Computed values

monoclinic Zr₅GaSn₂ [C2/c, #15], neutral Zr on the Sn site, simulation box of 32 atoms by GGA-PBEsol -> density of states within about 0.4 eV of the Fermi level 0.954 states/eV per atom
Ti3AlC [C2/m], Au substituting for Ti, 1 in 21 by r²SCAN -> density of states within about 0.4 eV of the Fermi level 0.654 states/eV per atom
tetragonal Sr₂GaNbO₆ [I4/m, #87] by r²SCAN (remark: doubtful) -> hole mass (harmonic mean over directions) 1.422 m_e
tetragonal Zr₂Co₂Cu (101) surface [P4/mbm, #127], d_slab = 12.2 Å by GGA-PBEsol -> work function 3.61 eV
Ruddlesden-Popper Ba2SnO4 [I4/mmm], V substituting for Sn, 1 in 5 by r²SCAN -> net spin moment of the cell 1 μB, largest spin moment on one atom 0.855 μB
monoclinic Nb₂MoWB₂ [Pm, #6] by vdW-DF-cx -> density of states within about 0.4 eV of the Fermi level 0.350 states/eV per atom
trigonal HfTaN₂ (101̄0) surface [P3̄m1, #164], d_slab = 5.2 Å by HSE12s (remark: doubtful: it includes the strain energy of another functional's geometry) -> surface energy 1.67 J/m²
orthorhombic In₈PAs₆Sb [Fmm2, #42] by r²SCAN -> lattice constant a 8.684 Å, lattice constant b 17.36 Å, lattice constant c 12.27 Å